DFT results

We ran r2SCAN on AlNbO4 (space group Pbcn) (at 600 K) and found that its lattice thermal conductivity within one 100 nm grain (a) is 3.7 W/(m K), its lattice thermal conductivity within one 100 nm grain (b) is 2.3 W/(m K) and its lattice thermal conductivity within one 100 nm grain (c) is 3.8 W/(m K).
When orthorhombic magnesium nickel tin oxide (MgNiSnO₄) (space group Imma) (at 300 K) is calculated with r²SCAN+U, the lattice thermal conductivity within one 100 nm grain (a) is 9.1 W/(m K), the lattice thermal conductivity within one 100 nm grain (b) is 13 W/(m K) and the lattice thermal conductivity within one 100 nm grain (c) is 9.0 W/(m K).
When orthorhombic strontium aluminum arsenide (Sr₅Al₂As₆) (space group Pbam) (at 300 K) is calculated with r²SCAN+rVV10, the lattice thermal conductivity within one 100 nm grain (a) is 1.7 W/(m K), the lattice thermal conductivity within one 100 nm grain (b) is 1.3 W/(m K) and the lattice thermal conductivity within one 100 nm grain (c) is 2.6 W/(m K).
We ran r2SCAN on SrPb2O2Se (space group P21/m) (at 600 K) and found that its lattice thermal conductivity within one 100 nm grain (a) is 0.40 W/(m K), its lattice thermal conductivity within one 100 nm grain (b) is 1.1 W/(m K) and its lattice thermal conductivity within one 100 nm grain (c) is 0.47 W/(m K).
When Ba2CaC6O6N6 (space group R-3) (at 300 K) is calculated with r2SCAN, the lattice thermal conductivity within one 100 nm grain (a) is 2.2 W/(m K), the lattice thermal conductivity within one 100 nm grain (b) is 2.2 W/(m K) and the lattice thermal conductivity within one 100 nm grain (c) is 1.5 W/(m K).
We ran r2SCAN on huntite-type YbAB (at 300 K) and found that its lattice thermal conductivity within one 100 nm grain (a) is 5.0 W/(m K), its lattice thermal conductivity within one 100 nm grain (b) is 5.0 W/(m K) and its lattice thermal conductivity within one 100 nm grain (c) is 5.5 W/(m K).
We ran r2SCAN on orthorhombic LiB₆C (space group Amm2) (at 300 K) and found that its lattice thermal conductivity within one 100 nm grain (a) is 22 W/(m K), its lattice thermal conductivity within one 100 nm grain (b) is 13 W/(m K) and its lattice thermal conductivity within one 100 nm grain (c) is 21 W/(m K).
When orthorhombic zinc monoantimonide (at 300 K) is calculated with r2SCAN, the lattice thermal conductivity within one 100 nm grain (a) is 1.3 W/(m K), the lattice thermal conductivity within one 100 nm grain (b) is 1.3 W/(m K) and the lattice thermal conductivity within one 100 nm grain (c) is 1.4 W/(m K).
When orthorhombic copper cobalt palladium oxide (CuCoPdO₄) (space group Imma) (at 600 K) is calculated with r²SCAN+U, the lattice thermal conductivity within one 100 nm grain (a) is 5.6 W/(m K), the lattice thermal conductivity within one 100 nm grain (b) is 6.0 W/(m K) and the lattice thermal conductivity within one 100 nm grain (c) is 5.3 W/(m K).
We ran r²SCAN+rVV10 on Ba2ZnSbP (space group P21/m) (at 300 K) and found that its lattice thermal conductivity within one 100 nm grain (a) is 0.78 W/(m K), its lattice thermal conductivity within one 100 nm grain (b) is 2.3 W/(m K) and its lattice thermal conductivity within one 100 nm grain (c) is 0.94 W/(m K).
We ran r²SCAN+rVV10 on orthorhombic SiTe (silicon monotelluride) (space group Cmc2₁) (at 600 K) and found that its lattice thermal conductivity within one 100 nm grain (a) is 4.3 W/(m K), its lattice thermal conductivity within one 100 nm grain (b) is 0.44 W/(m K) and its lattice thermal conductivity within one 100 nm grain (c) is 5.4 W/(m K).
When tetragonal beryllium tin antimonide (BeSnSb₂) (space group I4̄2d) (at 300 K) is calculated with r²SCAN+rVV10, the lattice thermal conductivity within one 100 nm grain (a) is 6.2 W/(m K), the lattice thermal conductivity within one 100 nm grain (b) is 6.2 W/(m K) and the lattice thermal conductivity within one 100 nm grain (c) is 4.9 W/(m K).